Crystal  Symmetry  Method  Remark  Result
Pd4YLaGe2  P-6m2, hexagonal  DFT (r2SCAN)  -  density of states at the Fermi level 0.58 per eV per atom
(C2H10N2)(C4H2O4)  P-1, triclinic  DFT (r2SCAN)  -  r2SCAN-calculated gap in the absence of spin-orbit effects 3.40 eV
DyCeK2Se4  P2/m, monoclinic  r2SCAN+rVV10  -  total magnetization excluding the 4f moments of dysprosium 1 μB per formula unit; magnetic polarization J without the 4f moments of dysprosium 0.049 T
C10H17N3PbS2  P-1  r2SCAN + SOC  -  magnitude of the valence-band spin splitting 0.00 meV; valence-band linear Rashba/Dresselhaus spin-splitting coefficient 0.00 eV Å; spin splitting of the conduction band 0.00 meV; linear spin-splitting coefficient of the conduction band 0.00 eV Å
Y2ZnTe  R-3m  r2SCAN+rVV10  -  electric field gradient Vzz at Y 0.12 ×10²¹ V/m²; Y quadrupolar asymmetry parameter ηQ 0.00; electric field gradient Vzz at Zn -7.19 ×10²¹ V/m²; Zn quadrupolar asymmetry parameter ηQ 0.00; absolute value of the nuclear quadrupole coupling constant of zinc 21.2 MHz; highest pure quadrupole resonance frequency of zinc 6.36 MHz
Rb2SnBr4  Cmmm  r2SCAN+rVV10 shifted to the HSE06 gap  -  long-wavelength refractive index 1.79; clamped-ion dielectric permittivity ε(∞) 3.22; index of refraction n for 589 nm light 1.86; long-wavelength birefringence 0.050; optical birefringence at 589 nm 0.058; Abbe value 16
La8SiTe4S3  R-3m  r2SCAN+rVV10  -  intraband plasma frequency 2.70 eV; square root of the mean-square Fermi velocity 4.28 ×10⁵ m/s; ρ0 × λ 30.9 ×10⁻¹⁶ Ω m²; plasma frequency along the direction where it is lowest 1.96 eV; largest principal plasma frequency 3.00 eV; figure of merit ρλ along the optimal transport axis 25.7 ×10⁻¹⁶ Ω m²
UNaI6  C2, monoclinic  r2SCAN+U  -  electron effective mass along a 4.4 m_e; effective electron mass along c* 15 m_e; me* along b 15 m_e
Cu2Rb3Br2Cl5  I4/mmm, tetragonal  r2SCAN+rVV10  -  net magnetization 0.00 Bohr magnetons per atom
KZnInBr4  P21/m  r2SCAN+rVV10  -  nearest-neighbour Zn–Br distance 2.38 angstrom; nearest-neighbour K–Br distance 3.24 angstrom; nearest-neighbour In–Br distance 3.27 angstrom
Fe2P-type barium chloride  -  r2SCAN + SOC  -  split-off energy Δso 0.18 eV; magnitude of the valence-band spin splitting 0.00 meV; spin splitting of the conduction band 0.00 meV
Ga2MoZr2  P4/mbm, tetragonal  DFT (r2SCAN)  -  Ga–Ga nearest-neighbor distance 2.49 angstrom; nearest-neighbour Zr–Ga distance 2.68 angstrom; nearest-neighbour Mo–Ga distance 2.75 angstrom
Y2MgBi  P4/mmm  r2SCAN+rVV10  -  electric field gradient Vzz at Y -0.57 ×10²¹ V/m²; Y quadrupolar asymmetry parameter ηQ 0.20; electric field gradient Vzz at Mg 1.71 ×10²¹ V/m²; Mg quadrupolar asymmetry parameter ηQ 0.01; absolute value of the nuclear quadrupole coupling constant of magnesium 8.23 MHz; highest pure quadrupole resonance frequency of magnesium 2.47 MHz
RuCoLa2Ge2  P-4m2, tetragonal  DFT (r2SCAN)  -  Bader volume averaged over La sites 25.6 Å^3; Bader volume averaged over Co sites 13.8 Å^3; Bader volume averaged over Ru sites 18.2 Å^3; Bader volume averaged over Ge sites 22.4 Å^3
Ir2CoFe  I-4m2, tetragonal  DFT (r2SCAN)  -  Fe magnetic moment 3.02 Bohr magnetons; Co magnetic moment 1.78 Bohr magnetons
Zn6AgPd  P-6m2, hexagonal  DFT (r2SCAN)  -  elastic stiffness constant C11 162 GPa; elastic stiffness constant C12 97.1 GPa; elastic stiffness constant C13 84.7 GPa; elastic stiffness constant C33 191 GPa; elastic stiffness constant C44 39.5 GPa
YbKPS4  Pnma, orthorhombic  r2SCAN+rVV10  -  distance to the convex hull 11 meV/atom; E_coh per atom 4.03 eV per atom; ρ 3.67 g/cc; formation energy E_f calculated with spin–orbit coupling (SOC) -1.301 eV per atom
Y2GaSi2  P4/mbm  DFT (r2SCAN)  -  electron occupation of the 3p subshell per silicon atom 2.9; normalized first moment of the occupied Si 3p projected density of states about EF -3.24 eV
zircon-type ZrSiO4  -  DFT (r2SCAN)  -  energy separation between the two highest valence bands 0.16 eV
ZnPtNiZr  I-4m2, tetragonal  DFT (r2SCAN)  -  Bader volume averaged over Zr sites 12.5 Å^3; Bader volume averaged over Ni sites 13.9 Å^3; Bader volume averaged over Pt sites 21.6 Å^3; Bader volume averaged over Zn sites 12.7 Å^3
BiN3S4Cl4  P-1, triclinic  r2SCAN+rVV10  -  electron density-of-states effective mass 8.7 m_e; effective density of states in the conduction band at 300 K 6.5e+20 cm⁻³; energy difference between the first and second conduction bands 0.33 eV; mh* 7.8 m_e; valence band DOS mass 8.1 m_e; NV (300 K) 5.8e+20 cm⁻³
Zn4Mg4Ba3  Immm, orthorhombic  DFT (r2SCAN)  -  density of states at the Fermi level 0.72 per eV per atom
Sc2ZnSi2  P4/mbm  hybrid DFT (HSE06)  -  calculated electronic band gap 0.00 eV
MnBa2Se4  Pnma, orthorhombic  r2SCAN+rVV10  -  saturation magnetisation μ_0M_s 0.17 T; spin polarization ratio at the Fermi level 100 %
BaLaPt4Ge4  Pm  DFT (r2SCAN)  -  Fermi-level DOS including spin-orbit effects 0.48 per eV per atom
Pa4ErO10  I4/m, tetragonal  hybrid DFT (HSE06)  4f moments left out  maximum absolute site-projected moment within Pa spheres 0.72 Bohr magnetons
EuFr2F4  I4/mmm, tetragonal  DFT (r2SCAN)  -  CIELAB lightness L* 29; CIE 1976 a* coordinate -8; CIELAB b* 4; CIE 1976 a,b chroma 9
PtRhNiZr  Pmmm, orthorhombic  DFT (r2SCAN)  -  shear modulus G 108 GPa; Young's modulus E 278 GPa; transverse contraction ratio 0.29; ρ 12.5 g/cc; bulk modulus 216 GPa; A^U 0.28
Am3SbO7  P-1, triclinic  DFT (r2SCAN)  -  net spin moment with SOC 17.51 μB per formula unit
CdAgRbBr4  P2_1/m, monoclinic  r2SCAN+rVV10  -  energy separation between the two highest valence bands 0.06 eV
C2H6CdCl2N10  P21/c  r2SCAN+rVV10  -  calculated electronic band gap 4.25 eV
NaTl-type ZnLi  -  DFT (r2SCAN)  -  electron occupation of the 3d subshell per zinc atom 10; normalized first moment of the occupied Zn 3d projected density of states about EF -7.28 eV